{"formula": "SnGe3Se2Te2", "sg": "Pm, no. 6", "case": "neutral Ge vacancy defect (v_Ge) (site 1 of 3), 32-atom cell", "xc": "PBE", "mean outward NN displacement Δr around the defect [Å]": 0.219, "max. displacement of host atoms [Å]": 0.234}
{"formula": "AlCu2InO4", "sg": "P-3m1", "case": "neutral O vacancy (next to 3 Al and 1 Cu), 32-atom cell", "xc": "PBE", "mean outward NN displacement Δr around the defect [Å]": -0.100, "max. displacement of host atoms [Å]": 0.467}